According to B3LYP-D4/C-PCM, the second transition state in the aqueous oxidation of the Si-H bond of Si(OH)-H on an edge of a ten-atom cage cut from silicon and capped with H, as on a (100) face (a cluster model of silicon) by HO2⁻ (3 further explicit waters, etchant at 1 mol/L, multistep oxidation; at this point: H-O forms, Si-H breaks, O-O breaks and H transfer) has a distance between the central Si and the leaving H of 1.626 Å and a magnitude of the imaginary wavenumber of 653 cm-1.

At the RPBE//rev-vdW-DF2 level, zinc-blende cobalt mononitride (remark: not checked against measurements; has imaginary modes) shows a heat of formation of 0.3 eV atom⁻¹.

According to rev-vdW-DF2, the band of the torsion of OH bonded to Si (mixed with the bend of OH bonded to Hf and Si; one mode per cell) at the reacting site before the step O-H* + (O)2HfCl2* → (O)3HfCl* + HCl (earlier: HfCl4 binds at O-H and loses Cl as HCl, then the grafted group loses Cl as HCl to another O-H) on amorphous SiO2 with 4.1 OH per nm² (1.5 nm² cell) (remark: not checked against measurements; one small patch, and a learned potential made the glass) has an IR band intensity per simulation cell (electric field along the surface normal) of 0.1 km/mol.

At the rev-vdW-DF2//r2SCAN+rVV10 level, the etch step Cl2(g) → 2 Cl (each on 1 Si) (Cl2 breaking its Cl-Cl bond) on clean p(2×2)-reconstructed Si(100) surface with buckled dimers (1.18 nm² surface cell) (remark: not checked against measurements) shows a reaction energy referenced to the separated reactants of -4.94 eV and a ΔE_rxn (separated reactants → product, most favourable site found) of -4.89 eV.